## Mg5ZnO6 (magnesium zinc oxide) (C2/m)
PBEsol results
a-axis lattice constant: 13.00 Å
unit cell dimension b: 2.987 Å
unit-cell parameter c: 5.967 Å
D_calc: 4.165 g cm⁻³
mean distance to the closest neighbouring atom: 2.102 Å
β angle of the conventional unit cell: 103.3 degrees

## CaPt5 (P6/mmm)
LDA results
E_f: -0.48 eV atom⁻¹

## ordered Ta0.75Nb0.25W0.25Mo0.75 (Cmm2), +0.5% isotropic strain within the (001) plane
r²SCAN+rVV10 results
calculated energy gap: 0.00 eV

## SnSi5 (tin silicide) (P3m1), +2.4% isotropic strain within the (0001) plane
PBEsol results
remark: doubtful: the gap is so narrow that the bands may be crossed or inverted
calculated energy gap: 0.13 eV